Simulation summary

According to r2SCAN, monoclinic Ta7GeCo4 (Cm) (middle dopant pair) has a minimum distance between the two germanium atoms of 3.520 Å. At the r2SCAN level, monoclinic Pd25Nb9Ge2 (C2) (large pair separation) shows a minimum distance between the two germanium atoms of 4.789 Å. At the r2SCAN level, triclinic Mg4B15Ge (P1) (near configuration) shows a minimum distance between the two germanium atoms of 2.395 Å. At the r2SCAN level, Cd2Al7GeAs8S2 (Pm) (close pair) shows a minimum distance between the two germanium atoms of 4.045 Å. According to HSE06, triclinic Al7In4GeP12 (P1) (near configuration) has a minimum distance between the two germanium atoms of 4.149 Å. According to r2SCAN, orthorhombic Al7Ti8Ge (Imma) (large pair separation) has a minimum distance between the two germanium atoms of 4.911 Å. According to r2SCAN, Sr6Cd4GeP7 (C2/m) (close pair) has a minimum distance between the two germanium atoms of 2.347 Å.